DFT results

GaAs grown in a hydrogen ambient (10^−1 bar, 625 °C, anion share 0.5) with Be at a doping level of 10^17.2 cm⁻³ and given a post-growth anneal at 450 °C
functional: VASP (PBEsol with hybrid band edges)
remark: in holes, at the solubility limit
log10 of the maximum achievable doping in cm⁻³: 19.60

monoclinic K₈Sb₂O₉ (space group C2/m, no. 12)
functional: DFT (r2SCAN)
mean atomic volume: 20 Å³ per atom

WB3 (space group P-3m1), (10-12) surface
functional: DFT (r2SCAN)
surface formation energy: 3.8 J m⁻²

orthorhombic CuZr₂Ge₄ (space group Cmcm, no. 63), He at an interstitial site (Heᵢ)
functional: DFT (r2SCAN)
He–host binding energy for a single guest atom: -2.73 eV
relaxation volume Ω_rel of an interstitial helium atom: 7.8 Å^3
change in total cell magnetisation on addition of one helium atom: 0.00 μ_B

monoclinic SnGeS₃ (space group P2₁/c, no. 14), P at the S position (PS)
functional: r2SCAN+rVV10, against HSE06's band edges
ionisation energy of the defect's deepest level with respect to the closer band edge: 0.36 eV
donor ionisation energy (EC − ED): 2.17 eV
acceptor ionization energy of the dopant: 0.36 eV

CeOs3 (space group Pm-3m)
functional: DFT (PBE)
magnetic moment: 0.0 Bohr magnetons per atom

TiNiAs (space group F-43m), (111) surface, no spin
functional: r2SCAN+rVV10
surface formation energy: 1.5 J m⁻²

L12 Pt₃Sc (space group Pm-3m, no. 221), (111) surface
functional: r2SCAN+rVV10
workfunction: 4.9 eV

cubic barium bismuthate (space group Fm-3m, no. 225)
functional: hybrid DFT (HSE06)
computed energy band gap: 0.4 eV

orthorhombic GaLiCO₄ (space group Pnma, no. 62)
functional: DFT (PBEsol)
magnetic moment: 0.0 Bohr magnetons per atom

4H-SiC:Sc ([Sc] = 10^17 cm⁻³, growth temperature 1425 °C, anion share 0.8)
functional: our DFT code (r2SCAN)
log10 of the free hole concentration p in cm⁻³: 15.24
thermodynamic supersaturation: 0.475 eV

tetragonal yttrium oxychloride (space group P4/nmm, no. 129), ion: Cu, by: interstitial, directions: 1
functional: r2SCAN (on a learned potential's structures, which DFT didn't relax again where its forces were small, with any size correction from that potential's own relaxations)
Cu interstitial migration barrier: 0.74 eV

hexagonal IrBaLi (space group P6₃/mmc, no. 194), (11-20) surface
functional: DFT (PBE)
surface formation energy: 0.2 J m⁻²

orthorhombic CdPt₂Ca₂ (space group Immm, no. 71)
functional: DFT (r2SCAN)
computed energy band gap: 0.0 eV

PdSnF8 (space group C2/m), (31-1) surface
functional: rev-vdW-DF2
surface formation energy: 0.2 J m⁻²

orthorhombic FeLuB₄ (space group Pbam, no. 55)
functional: DFT (r2SCAN)
remark: the magnetic order is undecided
maximum local magnetic moment: 1.45 μ_B
μ_0M_s: 0.00 T
abs((N_↑ − N_↓)/(N_↑ + N_↓)) at EF: 0.0 %
E(lowest non-FM order) − E(FM): -1.9 meV per magnetic atom

HfAs2 (space group Pnma), (210) surface
functional: DFT (r2SCAN)
surface formation energy: 1.0 J m⁻²

rhombohedral Pd₄Zr₃ (space group R-3, no. 148)
functional: DFT (r2SCAN)
magnetic moment: 0.0 Bohr magnetons per atom

monoclinic Ag₂AcBa (space group P2₁/m, no. 11)
functional: DFT (r2SCAN)
mass per unit volume: 7.17 g/cc
formation energy ΔEcp relative to the most competing phases: 18 meV atom⁻¹
E_coh: 3.07 eV atom⁻¹
DOS at the Fermi level: 0.80 per eV per atom

orthorhombic PbNa₂Cl₄ (space group Pbam, no. 55)
functional: r2SCAN+rVV10
mean atomic volume: 26 Å³ per atom

pyrazine-bridged coordination polymer [Cd(GeF₆)(C4H4N2)2]
functional: our DFT code (PBE-D4)
limiting pore aperture: 4.23 Å
magnitude of the CO₂ adsorption energy: 42.9 kJ/mol
magnitude of the C₂H₂ adsorption energy: 47.1 kJ/mol

ZnO grown in a hydrogen ambient (10^0 bar, 700 °C, anion share 1) with Li at a doping level of 10^15.6 cm⁻³ and given a post-growth anneal at 700 °C
functional: VASP (PBEsol with hybrid band edges)
remark: hydrogen from H2 or its compound with the anion, whichever gives it the lower chemical potential
acceptor depth: 0.400 eV

hexagonal TaBiBr₆ (space group P-6m2, no. 187), (10-10) surface
functional: optB86b-vdW
remark: perhaps lowered by a distortion
surface formation energy: 0.1 J m⁻²

TlAl3P2S2 (space group I-4m2)
functional: rev-vdW-DF2
magnetic moment: 0.0 Bohr magnetons per atom